Simulation summary

According to ωB97M-V//r2SCAN+rVV10, the reaction Zr(OCH3)2* + 2 F* → Zr vacancy + ZrF2(OCH3)2(g) at a top Zr atom (originally bonded to 6 F; already out on the surface, 6.4 Å from its lattice site) on fluorinated monoclinic ZrO2(-111) surface at a F coverage of 18.0 nm⁻² (in a rebuilt form of the surface, 1.33 nm² cell) (remark: not checked against measurements; includes a rearrangement of the surface; the surface has many rebuilt forms, and lower ones may exist; the surface is metastable, as it has a lower form) has a desorption energy of the etch product of 3.39 eV.
At the RPBE//r2SCAN+rVV10 level, O/Ag(100) with 3.0 O atoms nm⁻² adsorbed on the originally clean surface (1.33 nm² cell) (remark: r2SCAN+rVV10 missed its lab check on level shifts) shows a work function of 4.68 eV and a change in work function from the unmodified surface of 0.63 eV.